formula  case  method  remark  result
α-cristobalite SiO₂(101) with 4.9 Q3 silanols (single Si-OH) per nm²  reaction O-Si(nPr)(OMe)2* + H → O-Si(nPr)(OMe)* + MeOH (ligand's removal by a hydrogen atom; following O-H* + Si(nPr)(OMe)3 → O-Si(nPr)(OMe)2* + MeOH; the grafted Si is bonded to one O of the surface), slab model with a 1.63 nm² lateral cell  r²SCAN+rVV10  -  ΔZPE‡ (transition state minus adsorbed state) 0.08 eV; ZPE correction to the transition state energy, referenced to the separated reactants 0.11 eV; ZPE(adsorbed state before reaction) − ZPE(separated reactants) 0.03 eV; ΔE_ZPE of the overall reaction, from separated reactants to separated products 0.20 eV
otherwise H-terminated Si(001)-(2×1) with nonrebonded SB steps  reaction Si2H6(g) → Si2H5* + H* (dissociative adsorption) at two neighbouring atoms of a step's edge (bare Si and bare Si), slab model with a 4.73 nm² lateral cell  r²SCAN+rVV10  its electronic state is in doubt  ΔZPE‡ (transition state minus adsorbed state) -0.05 eV; ZPE correction to the transition state energy, referenced to the separated reactants -0.02 eV